First-principles data

When ordered Cd0.25Hg0.75S0.5Te0.25Se0.25 (Amm2) is calculated with r2SCAN meta-GGA, the V/N is 29.1 A^3/atom.
When the (001) surface plane of Fe2Pt2Ni5 (C2/m) (6.2 Å thick layer) is calculated with r2SCAN meta-GGA, the DOS near EF (about ±0.2 eV) is 0.889 states/eV per atom, the spin polarization ratio near the Fermi energy is -69.12 % and the largest on-site spin moment is 3.269 μ_B.
When Fe_Nb× in FeNbF6 (Fm-3m) (32-site supercell) is calculated with r2SCAN+rVV10, the cell spin magnetic moment is 19 μ_B and the largest on-site spin moment is 4.049 μ_B.
When the (10-10) surface plane of Sc2BiSe (R-3m) (6.9 Å thick layer) is calculated with DFT (PBEsol), the DOS near EF (about ±0.2 eV) is 0.666 states/eV per atom.
When a 2D sheet of VSnS4 (C2/m) (1L nanosheet) is calculated with HSE06+D3(BJ) (remark: doubtful), the CBM depth below vacuum is 6.20 eV.
When a neutral Cu vacancy in PdCu (R-3m) (32-atom cell, Pd-rich) is calculated with PET-OMat-S (machine-learned potential), the energy of formation is 1.03 eV.
When the (100) surface plane of NbW2Mo8 (C2/m) (11.2 Å thick layer) is calculated with HSE06 hybrid DFT, the work function is 3.77 eV.
We ran r2SCAN meta-GGA on Ta5MoCo4 (P4/mmm) and found that its cell parameter a is 3.176 angstrom, its unit-cell edge length c is 14.43 angstrom, its theoretical density is 14.10 g cm⁻³, its mean nearest-neighbour (NN) spacing is 2.659 angstrom and its mean Mo–neighbor distance (14 nearest neighbors) is 2.909 angstrom.
When a 2D sheet of MgSn7O8 (Amm2) (2 monolayers) is calculated with HSE06+D3(BJ), the calculated band-gap energy is 2.17 eV.
We ran HISS on the (001) surface plane of BaY3Ru (Pmma) (13.3 Å thick layer) and found that its DOS near EF (about ±0.2 eV) is 0.888 states/eV per atom.
We ran r2SCAN+rVV10 on B_Al× in Fe6Al2B (P-62m) (27-atom supercell, referenced to the pure elements) and found that its energy of formation is 0.83 eV.
We ran optB86b-vdW on the (110) surface of Nb2Al3 (C2/m) (9.7 Å film) and found that its DOS near EF (about ±0.2 eV) is 0.615 states/eV per atom.
When the (010) surface of Au4Al (Cmmm) (19.5 Å film) is calculated with r2SCAN meta-GGA, the work function is 5.00 eV.
We ran DFT (PBEsol) on In3Al4P2As5 (Cm) and found that its calculated width of the largest electronic gap close to EF is 1.081 eV and its calculated energy gap between occupied and unoccupied states is 1.081 eV.
When Re_Ag in AgNCO (P21/m) (1/8 substitution) is calculated with HISS (remark: doubtful: the result may have an error that comes from the set-up or the analysis), the largest on-site spin moment is 2.158 μ_B.
When the (110) surface plane of CaNiGa2 (Cmcm) (7.4 Å thick layer) is calculated with SG4 (remark: doubtful: it includes the strain energy of another functional's geometry), the surface formation energy is 1.29 J m⁻².
When the (100) surface of ZrPd6Au2 (C2/m) (4.2 Å film) is calculated with r2SCAN meta-GGA, the surface formation energy is 1.68 J m⁻².
We ran HSE06 hybrid DFT on the (100) surface plane of Mg3IrCu (Cmcm) (4.4 Å thick layer) (remark: doubtful) and found that its DOS near EF (about ±0.2 eV) is 0.511 states/eV per atom.
We ran r2SCAN meta-GGA on a neutral Nb vacancy in NbRhAu (I4mm) (27-atom cell, from the pure elements) and found that its energy of formation is 2.19 eV.
We ran PBEsol+DMFT on a sheet of Cu2MoCl6 (R3) (1 layer) and found that its long-time d-shell moment in the paramagnet (maximum over sites) is 2.051 μ_B and its largest instantaneous d-shell magnetic moment is 2.517 μ_B.
When pseudobrookite-type MgTi2O5 is calculated with SOGGA11, the calculated width of the largest electronic gap close to EF is 2.961 eV and the calculated energy gap between occupied and unoccupied states is 2.961 eV. Measurements on it find a band gap of 3.4 eV (pseudobrookite).
When the (100) surface of Ru2Rh3Pt4 (C2/m) (21.8 Å film) is calculated with HSEsol, the DOS near EF (about ±0.2 eV) is 0.937 states/eV per atom.
When the (010) surface plane of Ti3Pt2PdZn2Al (Amm2) (12.8 Å thick layer) is calculated with r2SCAN+SOC (remark: doubtful: it includes the strain energy of another functional's geometry), the surface formation energy is 2.27 J m⁻².
When HfSeTe (P21/m) is calculated with r2SCAN+D3(BJ), the cell parameter a is 6.625 angstrom, the lattice constant b is 3.863 angstrom, the unit-cell edge length c is 6.677 angstrom, the theoretical density is 7.487 g cm⁻³, the mean nearest-neighbour (NN) spacing is 2.729 angstrom and the interaxial angle β in the conventional cell is 91.90 °.